DFT results

| Formula | Symmetry | Case | Method | Remark | Result |
|---|---|---|---|---|---|
| Mn5Si3-type Zr5Si3 | P63/mcm | - | r²SCAN+rVV10+SOC | - | N(E) within ~0.4 eV of EF 0.483 states/eV per atom |
| UAu2Al2 | Cmme | La substituting for U, 1 in 6 | PBEsol+SOC | not the ground state | N(E) within ~0.4 eV of EF 1.285 states/eV per atom; total magnetization of the cell 9.192 Bohr magnetons; maximum local spin moment 1.762 Bohr magnetons; maximum magnitude of the site-projected orbital moment 3.073 Bohr magnetons |
| sodium nitride (Na₃N) | Pm3̄m | neutral N vacancy, supercell size: 32 atoms | HSE06 | - | N(E) within ~0.4 eV of EF 0.140 states/eV per atom |
| MoGeSi | Fmm2 | - | PBEsol | - | N(E) within ~0.4 eV of EF 0.179 states/eV per atom |
| LaAg₂Zn | R3̄m | - | PBEsol | - | N(E) within ~0.4 eV of EF 0.658 states/eV per atom |
| CuAl₅ | P3̄m1 | Ag-on-Cu substitution, substitution level 1/4 | rev-vdW-DF2 | - | N(E) within ~0.4 eV of EF 0.395 states/eV per atom |
| Pt₂Au₂Cu₃ | P1̄ | - | LDA | - | N(E) within ~0.4 eV of EF 0.452 states/eV per atom |
| Sn3TeSe3 | P21/m | neutral Se-on-Sn antisite (next to 4 Se and 2 Te), 28-atom cell | BEEF-vdW | - | N(E) within ~0.4 eV of EF 0.406 states/eV per atom |
| La₂Au₃ZnGa₄ | P4̄m2 | - | r2SCAN | - | N(E) within ~0.4 eV of EF 0.439 states/eV per atom |
| B20 nickel monosilicide | P2₁3 | Ti-on-Si substitution, substitution level 1/16 | HSE06 | - | N(E) within ~0.4 eV of EF 0.284 states/eV per atom |
| Ta₃Nb₂Au | P4/mmm | neutral Nb on the Ta site (next to 4 Au, 4 Nb and 6 Ta), supercell size: 24 atoms | TPSS | - | N(E) within ~0.4 eV of EF 0.981 states/eV per atom |
| CaY₈ | I4/mmm | neutral interstitial N, supercell size: 27 atoms | HSE06 | - | N(E) within ~0.4 eV of EF 1.334 states/eV per atom |
| Hf₆PtAl₂ | P6̄2m | Cd-on-Al substitution, substitution level 1/6 | r2SCAN | - | N(E) within ~0.4 eV of EF 0.843 states/eV per atom |
| LaZnSi | I-4m2 | neutral Zn vacancy, 30-atom cell | r2SCAN | - | N(E) within ~0.4 eV of EF 0.529 states/eV per atom |
| HfZrSnN | P6̄m2 | neutral Sn on the Zr site, supercell size: 32 atoms | HSE06 | - | N(E) within ~0.4 eV of EF 0.354 states/eV per atom |
| C11b molybdenum digermanide | - | - | LDA (VWN) | - | N(E) within ~0.4 eV of EF 0.270 states/eV per atom |
| Sr₂HfPt₄Ge₃ | C222 | - | PBEsol | - | N(E) within ~0.4 eV of EF 0.585 states/eV per atom |
| Mn₃Pd₄Zn | I4/mmm | neutral Mn vacancy (next to 4 Mn and 8 Pd), supercell size: 32 atoms | PBEsol | - | N(E) within ~0.4 eV of EF 0.406 states/eV per atom; spin polarisation near the Fermi level -0.21 %; total magnetization of the cell 4.55 Bohr magnetons; maximum local spin moment 3.945 Bohr magnetons |
| Zr₂InC | R3̄m | neutral Zr on the In site, supercell size: 52 atoms | PBEsol | - | N(E) within ~0.4 eV of EF 0.446 states/eV per atom |
| AgCu₄Al₃ | P3m1 | - | PBEsol | - | N(E) within ~0.4 eV of EF 0.296 states/eV per atom |
| 4Hb-tantalum diselenide | P6₃/mmc | - | LDA | - | N(E) within ~0.4 eV of EF 0.531 states/eV per atom |
| HfRhNi₄ | F4̄3m | Ag-on-Rh substitution, substitution level 1/4 | AM05 | - | N(E) within ~0.4 eV of EF 1.200 states/eV per atom |
| La₂IrPd | Fm3̄m | Fe-on-Ir substitution, substitution level 1/8 | HISS | doubtful: the run may have ended in a false, metastable or unconverged electronic or spin state | N(E) within ~0.4 eV of EF 0.494 states/eV per atom; spin polarisation near the Fermi level -9.27 %; total magnetization of the cell 1.059 Bohr magnetons; maximum local spin moment 2.609 Bohr magnetons |
| La2Ag2Al3 | C2/m | - | SG4 | - | N(E) within ~0.4 eV of EF 0.650 states/eV per atom |